Calculated properties

Formula, System, Method, Remark, Result
a-In-Zn-O (cation ratio In:Zn = 2:1), "In atom (bonded to 6 O; 3.72 Å from the defect) at an O vacancy with one H 3.7 Å away (charge -1; as H on metal; the missing O was bonded to 1 In and 2 Zn; the metals nearest to the vacant site are Zn at 1.7 Å, In at 1.8 Å, Zn at 1.8 Å, Zn at 3.0 Å and In at 3.4 Å)", LAK on r2SCAN geometries, "such values missed their lab check, which had only other elements; a learned potential made the glass; it may ionize in a larger cell; metals trap two of the electrons, and in HSE06 such forms are almost never as stable as charge +1", C_Q(¹¹⁵In) 185 MHz
a-In-Ga-O (cation ratio In:Ga = 3:1), "In atom (bonded to 7 O at 2.09 to 2.35 Å), defect-free, melt-quenched sample 6", LAK on r2SCAN geometries, "such values missed their lab check, which had only other elements; a learned potential made the glass", C_Q(¹¹⁵In) -184 MHz
amorphous 3:1:2 indium-gallium-zinc oxide, "In atom (bonded to 6 O; to 5 O without the defect; 3.57 Å from the defect) at interstitial H (charge -1; as H on metal; nearest metals In at 1.9 Å, In at 2.0 Å, Zn at 2.3 Å, Zn at 2.8 Å and In at 3.2 Å)", LAK on r2SCAN geometries, "such values missed their lab check, which had only other elements; a learned potential made the glass; usually not the lowest form at this charge", C_Q(¹¹⁵In) -356 MHz
amorphous 2:1:3 indium-gallium-zinc oxide, "In atom (bonded to 6 O; 2.80 Å from the defect) at interstitial H (charge -1; as a hydroxyl; nearest metals Zn at 2.5 Å, Zn at 2.6 Å, In at 2.8 Å, Ga at 3.0 Å and In at 3.2 Å)", r²SCAN, "such values missed their lab check, which had only other elements; a learned potential made the glass; it may ionize in a larger cell; metals trap two of the electrons, and in HSE06 such forms are almost never as stable as charge +1; includes a lasting rearrangement of the glass; the sign means little, as η is near 1", C_Q(¹¹⁵In) -196 MHz; electric field gradient asymmetry parameter 0.90
amorphous 4:1:1 indium-gallium-zinc oxide, "In atom (bonded to 6 O; 3.50 Å from the defect) at an O vacancy (charge 0; the missing O was bonded to 4 In; nearest metals In at 1.8 Å, In at 2.1 Å, In at 2.2 Å, In at 2.8 Å and In at 3.5 Å)", LAK on r2SCAN geometries, "such values missed their lab check, which had only other elements; a learned potential made the glass; includes a lasting rearrangement of the glass; the sign means little, as η is near 1", C_Q(¹¹⁵In) 232 MHz
amorphous 3:2:1 indium-gallium-zinc oxide, "In atom (bonded to 5 O; to 6 O without the defect; 2.21 Å from the defect) at an O vacancy (charge +2; the missing O was bonded to 1 In and 2 Ga; nearest metals In at 2.2 Å, Ga at 2.4 Å, Ga at 3.2 Å, In at 3.7 Å and Ga at 3.8 Å)", HSE06 on r2SCAN geometries, "such values missed their lab check, which had only other elements; a learned potential made the glass", C_Q(¹¹⁵In) 351 MHz
amorphous 5:1:6 indium-gallium-zinc oxide, "In atom (bonded to 5 O; 3.62 Å from the defect) at an O vacancy holding one H (charge +1; as H on metal; the missing O was bonded to 2 In and 1 Ga; nearest metals Ga at 1.8 Å, In at 2.5 Å, In at 2.5 Å, Zn at 3.2 Å and In at 3.6 Å)", HSE06 on r2SCAN geometries, "such values missed their lab check, which had only other elements; a learned potential made the glass", C_Q(¹¹⁵In) 379 MHz
a-In-Ga-O (cation ratio In:Ga = 2:1), "In atom (bonded to 6 O at 2.13 to 2.36 Å), defect-free, melt-quenched sample 5", LAK on r2SCAN geometries, "such values missed their lab check, which had only other elements; a learned potential made the glass; the sign means little, as η is near 1", C_Q(¹¹⁵In) -134 MHz